| Formula | Space group | System | Functional | Remark | Result |
|---|---|---|---|---|---|
| VNiGe | Pnma, #62 | (001) slab, 7.0 Å film | OFR2 | - | work function Φ 4.44 eV |
| Mo3Se4Te2 | Cm | - | rVV10 | - | ΔE<sub>f</sub> -0.44 eV atom⁻¹ |
| InNiO<sub>3</sub> | R3c, #161 | (11-20) slab, 7.8 Å film | DFT-r2SCAN | - | avg. NN distance r<sub>NN</sub> 1.921 Å; slab thickness d between the centres of the outermost atoms 6.818 Å; min. internuclear distance 1.837 Å |
| Sc<sub>3</sub>SnO | C2/m, #12 | Mn<sub>Sn</sub> center, 1 in 6 | DFT-PBEsol | - | a 8.746 Å; cell length b 8.747 Å; unit cell dimension c 4.375 Å; average distance from the dopant site to its 12 nearest neighbors 3.013 Å; ΔV<sub>atom</sub>/V<sub>atom</sub> -1.658 % |
| SrRuCoO6 | P312 | neutral H interstitial, 27-atom cell | DFT-HSE06 | - | computed maximum gap around the Fermi energy 0.984 eV; computed energy separation between the highest filled and lowest empty states 0.984 eV; net spin magnetisation per cell 4 μ_B; maximum spin magnetic moment on a single atom 1.290 μ_B |
| BeAg2SiS4 | I-4 | Sn substituting for Si, 1 in 5 | DFT-r2SCAN | - | a 5.647 Å; unit cell dimension c 9.791 Å; average distance from the dopant site to its 4 nearest neighbors 2.405 Å; ΔV<sub>atom</sub>/V<sub>atom</sub> 2.126 % |
| MgTi<sub>2</sub>Ir<sub>2</sub> | P4/mbm, #127 | (100) slab, 11.1 Å film | DFT-HSE06 | - | average DOS within approximately ±0.2 eV of the Fermi level 0.375 states/eV per atom |
| SrLaAgIn | F-43m, #216 | - | vdW-DF | - | average DOS within approximately ±0.2 eV of the Fermi level 0.753 states/eV per atom; mean Fermi velocity ⟨v<sub>F</sub>⟩ 4.045 10⁵ m/s |
| TiNb<sub>2</sub>Mo | F-43m, #216 | (110) slab, 4.5 Å film | DFT-r2SCAN | - | average DOS within approximately ±0.2 eV of the Fermi level 1.423 states/eV per atom |
| Ta<sub>4</sub>V<sub>3</sub>C<sub>7</sub> | R-3m, #166 | Mn<sub>V</sub> center (site 2 of 2), 11.1% Mn | DFT-PBEsol | - | average DOS within approximately ±0.4 eV of the Fermi level 0.448 states/eV per atom; spin polarization near E<sub>F</sub> 0.78 %; net spin magnetisation per cell 2.064 μ_B; maximum spin magnetic moment on a single atom 1.855 μ_B |
| In<sub>5</sub>P<sub>3</sub>As<sub>2</sub> | C2/m, #12 | Ge<sub>P</sub> center (site 2 of 2), 1 in 9 | DFT-PBEsol | - | substitution energy 0.60 eV |
| Ti<sub>6</sub>Co<sub>7</sub>Al<sub>16</sub> | Fm-3m, #225 | - | DFT-HSE06 | - | average DOS within approximately ±0.4 eV of the Fermi level 0.543 states/eV per atom |
| Ta3TiC2Sn2 | P3m1 | neutral C vacancy (next to 6 Ta), 32-atom cell | DFT-PBEsol | - | average DOS within approximately ±0.4 eV of the Fermi level 0.527 states/eV per atom |
| Sn<sub>6</sub>S<sub>2</sub>SeTe<sub>3</sub> | C2/m, #12 | - | DFT-PBEsol | - | frequency of the lowest Γ-point optical mode (negative values denote imaginary frequencies) 10.75 1/cm |
| Fr<sub>3</sub>LuF<sub>6</sub> | I4/m, #87 | neutral V<sub>F</sub> center (6-fold site), 30-atom cell | DFT-HSE06 | doubtful | computed maximum gap around the Fermi energy 5.522 eV; net spin magnetisation per cell 0.500 μ_B; maximum spin magnetic moment on a single atom 0.050 μ_B |
| Zr<sub>3</sub>Ti<sub>2</sub>Ir<sub>3</sub> | P6<sub>3</sub>/mcm, #193 | neutral V<sub>Ir</sub> center, 32-atom cell | DFT-HSE06 | - | average DOS within approximately ±0.4 eV of the Fermi level 0.792 states/eV per atom |